Simulation summary

SnCdNa$_2$Br$_6$ (space group R3, #146) was studied in DFT-r2SCAN, where its cell length a equals 7.327 Å and its lattice parameter c equals 19.87 Å.

FeZr$_3$ (space group P4/mmm, #123) was studied in DFT-PBEsol, where its cell length a equals 3.191 Å and its lattice parameter c equals 7.332 Å.

PbTl$_2$I$_4$ (space group C2/m, #12) was studied in DFT-PBEsol, where its cell length a equals 15.54 Å, its unit-cell edge length b equals 4.645 Å, its lattice parameter c equals 9.321 Å, its ρ equals 6.260 g/cm³, its average nearest-neighbor distance equals 3.241 Å and its conventional unit cell angle β equals 117.7 deg.

Bi substituting for As (site 3 of 6) in InGa7P2As6 (space group Cm) (1 in 12) was studied in DFT-HSE06, where its cell length a equals 4.031 Å, its unit-cell edge length b equals 6.988 Å, its lattice parameter c equals 13.90 Å, its average of the 4 shortest interatomic distances from the doping site equals 2.644 Å and its relative change in volume per atom equals 2.135 %.